Computed values

According to HSE06, NaCoF3 (space group Cmcm) (remark: doubtful: the run may have ended in a false, metastable or unconverged electronic or spin state) has a lattice constant a of 3.058 Å, a lattice constant b of 10.21 Å and a lattice constant c of 7.450 Å.

According to r2SCAN, ordered ZrTe₀.₇₅Se₀.₂₅ (space group Pm) has a formation energy of -1.11 eV per atom.

According to r2SCAN, a (001) slab of MoNi₂ (about 11 Å thick, with silicon in place of the outermost nickel) has a computed band gap of 0.00 eV.

According to optB88-vdW, a neutral zinc-on-cadmium antisite defect (ZnCd) in CdSnZnO₃ (space group P2₁/m) (pure-element reservoirs, 24-atom supercell) (remark: doubtful: it includes the strain energy of another functional's geometry) has a formation energy of -0.22 eV.

At the r2SCAN level, the (100) surface of Cs2CuMnCl6 (space group I4/mmm) (10.8 Å film) shows an ionization energy of 5.77 eV.

According to PBEsol, CdAlSbSe (space group R3m) has a formation energy of -0.38 eV per atom.

At the r2SCAN level, a substitutional bromine impurity at the tellurium site (BrTe) in La₂NTe (space group Cccm) (1-in-8 replacement) shows a substitution energy of -0.15 eV.

At the r2SCAN level, a substitutional iron impurity at the niobium site (FeNb) in double perovskite Sr₂AlNbO₆ (1-in-4 replacement) shows a lattice constant a of 7.737 Å, a mean distance from the doped site to its 6 nearest neighbours of 1.881 Å and a change in volume per atom of -2.000 %.

At the MACE-MPA-0 (machine-learned potential) level, a neutral hafnium monovacancy (VHf) (next to 8 Fe) in Hf₃Fe₂Ni (space group P4/mmm) (pure-element reservoirs, 24-atom supercell) shows a formation energy of 3.42 eV.

At the rVV10 level, a substitutional molybdenum impurity at the tungsten site (MoW) in TiW₂NbSe₈ (space group P6̄m2) (1-in-8 replacement) shows a density of states within about 0.4 eV of the Fermi level of 0.397 states/eV per atom.

According to LDA, a (110) slab of RuIr₅ (space group P4/mmm) (thickness t = 7.6 Å) (remark: doubtful: it includes the strain energy of another functional's geometry) has a surface energy of 3.90 J/m².

According to r2SCAN, a (110) slab of La₃ScZn₄ (space group P4/mmm) (thickness t = 4.9 Å) has a mean distance to the nearest neighbour of 2.923 Å, a distance between the film's outermost nuclei of 3.191 Å and a shortest distance between two atoms of 2.681 Å.